{"compound": "SrMg9Ga2", "space_group": "I41/amd", "method": "r2SCAN", "minimum Mg–Ga interatomic distance [Å]": 2.89, "minimum Sr–Mg interatomic distance [Å]": 3.70}
{"compound": "In2Ni", "space_group": "Fm-3m, no. 225", "method": "r2SCAN", "minimum Ni–In interatomic distance [Å]": 2.67}